Computed values

When MgCoSi (space group Pnma) is calculated with DFT-r2SCAN, the elastic shear modulus is 65.8 GPa, the E-modulus is 169 GPa, the lateral contraction ratio ν is 0.28, the mass density is 4.50 g/cm3, the bulk modulus of elasticity is 128 GPa and the universal elastic anisotropy (AU) is 0.16.

When Sr3Mg2In (space group P-3m1) is calculated with DFT-r2SCAN, the elastic shear modulus is 14.5 GPa, the E-modulus is 36.1 GPa, the lateral contraction ratio ν is 0.25, the mass density is 3.35 g/cm3, the bulk modulus of elasticity is 24.0 GPa and the universal elastic anisotropy (AU) is 2.9.